First-principles data

[r²SCAN] Zr2S3 (P2_1/m): formation energy per atom = -1.87 eV/atom